Calculated properties

supported Ti_2 cluster on bare TaC(100), lowest form found, unreacted with the surface by DFT (PBEsol) (remark: the same calculation in r2SCAN+rVV10 missed its lab check) -> average adatom–adatom binding energy per atom of the cluster, isolated-adatom reference (positive = attractive) 0.56 eV, binding energy of one atom to the rest of the adsorbed cluster, relative to an isolated adatom (positive if bound) 1.12 eV, formation energy per metal atom (reference: bulk metal) 0.94 eV, mean adsorption energy per atom relative to free atoms (positive = exothermic) 4.89 eV
aqueous cleavage of the Si-N bond of Si(NH2)3-NH2 (a cluster model of silicon nitride) by NH2OH (by its O), 3 further explicit waters, etchant at 1 mol/L, associative path by LC-ωPBE-D3(BJ)/SMD//B3LYP-D4 (remark: this method missed its lab check; ωB97M-V's Si-N barriers are far below those from measured etch rates) -> Δ‡G at 25 °C (greatest increase from the reactants or any preceding local minimum) 61.8 kJ mol⁻¹, log10(k_Eyring/s⁻¹) per bond at 25 °C with 1 mol/L etchant 2.0